DFT results

K3Zn2SnF9 [No. 164], Sn-119 Mossbauer data
functional: r²SCAN
Sn isomer shift relative to CaSnO3 or SnO2: 4.42 mm/s
quadrupole splitting ΔEQ of Sn: 0.38 mm/s
Sn-site Vzz: -4.61 ×10²¹ V/m²
EFG asymmetry parameter η at the Sn site: 0.00

C20H24Mo2N2O8 [No. 2]
functional: r²SCAN+rVV10
hydrostatic pressure coefficient of the energy gap: 11.0 meV/GPa
computed dE_g/d ln V: -0.13 eV
computed direct-gap volume deformation potential aV: -0.16 eV
B: 12.2 GPa

SiAsH [No. 6]
functional: r²SCAN+rVV10
effective mass of electrons along the crystallographic b axis: 0.10 m₀
electron effective mass at 6° from the normal to the bc plane: 0.62 m₀
effective mass of electrons at an angle of 6° to the crystallographic c axis: 1.1 m₀

Mn5(PO4)2(P2O7)2 [No. 14]
functional: r²SCAN+U
net magnetization: 0.56 T
Fermi-level spin polarization: 100 %

GdCu2In [No. 225]
functional: r²SCAN
spectral position of the reflectivity minimum: 460 nm
dip reflectance: 34 %

Ca2PdAg [No. 225]
functional: r²SCAN
lightness in the CIE L*a*b* color space: 88
CIE 1976 a* coordinate: -3
CIELAB b*: 23
chroma C*: 23

KMn(HSO4)(SO4)·2H2O [No. 1]
functional: HSE
computed Eg^dir: 5.82 eV

Cs2HfS3 [No. 63]
functional: r²SCAN+rVV10
hole mass parallel to the c-axis: 0.27 m₀
hole effective mass along [010]: 3.0 m₀
hole effective mass along the a axis: 32 m₀